Calculated properties

MACE-MPA-0 (machine-learned potential) predicts that Bi2TiFeO6 [Amm2] ((001) in-plane biaxial strain of -3%) has an energy relative to the unstrained cell of 16.18 meV/atom and a mean in-plane stress, positive in tension of -5.361 GPa.
PET-MAD-S 1.6 (machine-learned potential) gives IrCuAl3 [P3m1] ((10-10) in-plane biaxial strain of -1.2%) an energy relative to the unstrained cell of 3.785 meV/atom and a mean in-plane stress, positive in tension of -3.423 GPa.
GFN1-xTB (tight binding) predicts that In2Ga3As5 [R3m] ((0001)-plane biaxial strain: +2%, cell clamped out of plane) has an energy relative to the unstrained cell of 7.538 meV/atom and a mean in-plane stress, positive in tension of 2.314 GPa.
Stillinger-Weber (force field) gives Cd2STe [P-4m2] ((110) in-plane biaxial strain of +1.5%) an energy relative to the unstrained cell of 3.395 meV/atom and a mean in-plane stress, positive in tension of 1.226 GPa.
PBEsol predicts that BiCoS3 [P4mm] (-1% uniaxial strain along [001]) (remark: doubtful) has an energy relative to the unstrained cell of 0.109 meV/atom.
PBE predicts that Cd4Hg2SSe5 [P3m1] ((11-20) in-plane biaxial strain of +0.8%) has an energy relative to the unstrained cell of 0.613 meV/atom and a mean in-plane stress, positive in tension of 0.495 GPa.
SevenNet-l3i5 (machine-learned potential) predicts that Ti2CGe MAX phase ([0001] axis strained uniaxially by +3%) has an energy relative to the unstrained cell of 5.883 meV/atom and a uniaxial stress, positive in tension of 4.723 GPa.
PET-MAD-S 1.6+D3(BJ) (machine-learned potential) predicts that WMoS2Se2 [P3m1] (-1.5% biaxial strain in the (0001) plane) has an energy relative to the unstrained cell of 6.997 meV/atom and a mean in-plane stress, positive in tension of -3.993 GPa.
PBEsol predicts that AlBN2 [Pmc2_1] ([100] axis strained uniaxially by +3%) has an energy relative to the unstrained cell of 9.496 meV/atom and a uniaxial stress, positive in tension of 12.42 GPa.
r2SCAN gives PbSnSbCl [R3m] ((0001) in-plane biaxial strain of +2%) an energy relative to the unstrained cell of 4.004 meV/atom and a mean in-plane stress, positive in tension of 1.038 GPa.
PET-OMAD-S (machine-learned potential) gives NiHI [P6_3/mmc] ([0001] axis strained uniaxially by +0.75%) an energy relative to the unstrained cell of 0.463 meV/atom and a uniaxial stress, positive in tension of 1.127 GPa.
HSE06 gives Ga2Al2Sb3P [P3m1] (-3% biaxial strain in the (0001) plane) (remark: doubtful: it includes the strain energy of another functional's geometry) an energy relative to the unstrained cell of 29.00 meV/atom.